{"formula": "α-cristobalite SiO2(101) with 4.9 single silanols per nm²", "case": "band of the symmetric Hf-Cl stretch of Cl bonded to Hf (mixed with the skeletal bend at Hf bonded to three Cl and three O; one mode per cell) at the reacting site after the step Ta-O-H* + HfCl4 → Ta-O-HfCl3* + HCl (earlier: TaCl5 binds at O-H and loses Cl as HCl, then H2O replaces the grafted group's Cl with OH, releasing HCl (four times)), 1.6 nm² cell", "xc": "rev-vdW-DF2", "remark": "not checked against measurements; the product may have lower forms; less sure, as it couples to atoms that were held", "surface-normal component of the infrared intensity per cell [km/mol]": 6.0}